First-principles data

| compound | space group | case | method | remark | E_surf [J/m²] |
|---|---|---|---|---|---|
| Bi2O2S | Pnnm | (100) surface, 7.6 Å film | GGA-PBEsol | - | 0.6 |
| Ag7Cu2 | P-1, #2 | (100)-oriented surface, 14.4 Å thin film | HSE | doubtful: it includes the strain energy of another functional's geometry | 1.0 |
| ordered In0.25Al0.75As0.25Sb0.75 | Cm, #8 | (010)-oriented surface, 4.3 Å thin film | r²SCAN+SOC | doubtful: it includes the strain energy of another functional's geometry | 0.5 |
| TiNb3C2As2 | P3m1, #156 | (11-20)-oriented surface, 8.2 Å thin film | optB88-vdW | doubtful: it includes the strain energy of another functional's geometry | 2.5 |
| Ta4Pd | Fmmm, #69 | (010)-oriented surface, 4.5 Å thin film | GGA-PBEsol | - | 2.5 |
| CaNb2O6 | C2/m | (010) surface, 3.8 Å film | r²SCAN+D3(BJ)-ATM | - | 0.9 |
| AgSnBi | I4mm, #107 | (100)-oriented surface, 5.0 Å thin film | PET-OMat-S (machine-learned potential) | - | 0.4 |
| MgSc3In2 | P4/mmm, #123 | (110)-oriented surface, 10.0 Å thin film | GGA-PBEsol | - | 1.2 |
| LaAgOSe | P4/nmm, #129 | (100)-oriented surface, 6.1 Å thin film | r²SCAN+D4 | - | 1.1 |
| Fe5Pt4Ni | Pmmm, #47 | (110)-oriented surface, 6.5 Å thin film | PET-OMat-S (machine-learned potential) | - | 1.8 |
| Au2Pd3Sn2 | C2/m, #12 | (001)-oriented surface, 13.1 Å thin film | OFR2 | doubtful: it includes the strain energy of another functional's geometry | 0.9 |
| Cd3Zn3S4Se2 | C2, #5 | (100)-oriented surface, 18.1 Å thin film | HSE12 | doubtful: it includes the strain energy of another functional's geometry | 0.4 |
| pyrite-type PbO2 | Pa-3 | (110) surface, 7.6 Å film | HSE | doubtful: it includes the strain energy of another functional's geometry | 1.0 |
| Co2AgSn4 | R-3m, #166 | (10-11)-oriented surface, 10.7 Å thin film | r²SCAN | - | 1.0 |
| NiCuSb2 | P-3m1, #164 | (11-20)-oriented surface, 8.1 Å thin film | r²SCAN | - | 0.8 |
| HfZr4N | P-1, #2 | (110)-oriented surface, 11.1 Å thin film | HSE | doubtful: it includes the strain energy of another functional's geometry | 2.0 |